Computed values

## Cr2O8RbSc (space group No. 12)
PBEsol+U results
theoretical largest spacing between adjacent energy levels near the Fermi level: 2.514 eV
theoretical E_gap (HOMO-LUMO): 2.514 eV

## Al4GaIn3P8 (space group No. 156), neutral gallium on the indium site (site 1 of 3), 48-atom supercell
DFT-PBEsol results
theoretical largest spacing between adjacent energy levels near the Fermi level: 0.858 eV
theoretical E_gap (HOMO-LUMO): 0.858 eV

## HgMgS2 (space group No. 8), magnesium-site gold (site 2 of 2), site fraction 1/8
DFT-HSE06 results
theoretical largest spacing between adjacent energy levels near the Fermi level: 0.885 eV
theoretical E_gap (HOMO-LUMO): 0.885 eV
total magnetization of the cell: 1 μ_B
highest spin moment of any atom: 0.286 μ_B

## BeBr3Cs (space group No. 160), bromine-site chlorine, site fraction 1/27
SOGGA11 results
theoretical largest spacing between adjacent energy levels near the Fermi level: 5.122 eV
theoretical E_gap (HOMO-LUMO): 5.122 eV

## alpha-O6SrTa2
DFT-HSE06 results
theoretical largest spacing between adjacent energy levels near the Fermi level: 4.830 eV
theoretical E_gap (HOMO-LUMO): 4.830 eV
observed: band gap = 4.4 eV (orthorhombic)

## PdTeO3 (space group P21/m), S substituting for O (3-fold site), 1 in 18
DFT-HSE06 results
theoretical largest spacing between adjacent energy levels near the Fermi level: 2.184 eV
theoretical E_gap (HOMO-LUMO): 2.184 eV

## NaAgF2 (space group R-3m), Hg substituting for Na, 1 in 7
DSH results
remark: doubtful: a missing or small moment may come from starting with too little spin, or none
theoretical largest spacing between adjacent energy levels near the Fermi level: 3.456 eV
theoretical E_gap (HOMO-LUMO): 0.000 eV
total magnetization of the cell: 0.000 μ_B
highest spin moment of any atom: 0.000 μ_B

## In7AlP7As (space group Pm), neutral In vacancy (site 4 of 7), 32-atom cell
DFT (LDA) results
theoretical largest spacing between adjacent energy levels near the Fermi level: 0.351 eV
theoretical E_gap (HOMO-LUMO): 0.000 eV

## AlGa2P3 (space group No. 9)
WC results
theoretical largest spacing between adjacent energy levels near the Fermi level: 1.495 eV
theoretical E_gap (HOMO-LUMO): 1.495 eV

## C3Sc4 (space group No. 220), scandium-site sodium, site fraction 1/16
optB86b-vdW results
theoretical largest spacing between adjacent energy levels near the Fermi level: 0.407 eV
theoretical E_gap (HOMO-LUMO): 0.000 eV

## AlGa3P3Sb (space group No. 25)
HSEsol+SOC results
theoretical largest spacing between adjacent energy levels near the Fermi level: 1.218 eV
theoretical E_gap (HOMO-LUMO): 1.218 eV

## Ca4Cl6O (space group No. 186), oxygen-site sulfur, site fraction 1/4
DFT-HSE06 results
theoretical largest spacing between adjacent energy levels near the Fermi level: 5.525 eV
theoretical E_gap (HOMO-LUMO): 5.525 eV

## GeMgP2 (space group No. 122)
DFT (LDA) results
theoretical largest spacing between adjacent energy levels near the Fermi level: 1.331 eV
theoretical E_gap (HOMO-LUMO): 1.331 eV
observed: GeMgP2 (sphalerite, F-43m): band gap = 2.0 eV

## RbMgSbBr6 (space group P312)
DFT-HSE06 results
theoretical largest spacing between adjacent energy levels near the Fermi level: 3.813 eV
theoretical E_gap (HOMO-LUMO): 3.813 eV

## Si2GeSn (space group P-4m2)
DFT-HSE06 results
theoretical largest spacing between adjacent energy levels near the Fermi level: 0.778 eV
theoretical E_gap (HOMO-LUMO): 0.778 eV

## AlO3Y (space group No. 167)
DFT-HSE06 results
theoretical largest spacing between adjacent energy levels near the Fermi level: 6.754 eV
theoretical E_gap (HOMO-LUMO): 6.754 eV

## Mo4SSe3Te4 (space group No. 1)
DFT-HSE06 results
theoretical largest spacing between adjacent energy levels near the Fermi level: 0.903 eV
theoretical E_gap (HOMO-LUMO): 0.903 eV

## B2Cd2O5 (space group No. 2)
DFT-HSE06 results
theoretical largest spacing between adjacent energy levels near the Fermi level: 4.373 eV
theoretical E_gap (HOMO-LUMO): 4.373 eV

## O6SiSnZn2 (space group No. 5)
DFT-r2SCAN results
theoretical largest spacing between adjacent energy levels near the Fermi level: 2.567 eV
theoretical E_gap (HOMO-LUMO): 2.567 eV

## rock salt MgO, magnesium-site niobium, with 6.25% niobium
AM05 results
theoretical largest spacing between adjacent energy levels near the Fermi level: 4.019 eV
theoretical E_gap (HOMO-LUMO): 0.400 eV
observed: undoped MgO (Fm-3m): band gap = 7.8 eV (direct)

## baddeleyite-type O2Ti (space group No. 14)
HSEsol results
theoretical largest spacing between adjacent energy levels near the Fermi level: 3.719 eV
theoretical E_gap (HOMO-LUMO): 3.719 eV
observed: O2Ti (anatase, I41/amd): band gap = 3.2 eV (bulk value)

## GaHSiSr (space group No. 156), gallium-site germanium, site fraction 1/9
TASK results
theoretical largest spacing between adjacent energy levels near the Fermi level: 0.897 eV
theoretical E_gap (HOMO-LUMO): 0.000 eV

## HfO6Pb2Sn (space group No. 146), lead-site gallium (site 1 of 2), site fraction 1/6
DFT-HSE06 results
theoretical largest spacing between adjacent energy levels near the Fermi level: 1.467 eV
theoretical E_gap (HOMO-LUMO): 1.467 eV
total magnetization of the cell: 1 μ_B
highest spin moment of any atom: 0.429 μ_B

## perovskite GaO3Y, oxygen-site selenium (4-fold site), site fraction 1/24
M06-2X results
theoretical largest spacing between adjacent energy levels near the Fermi level: 7.928 eV
theoretical E_gap (HOMO-LUMO): 7.928 eV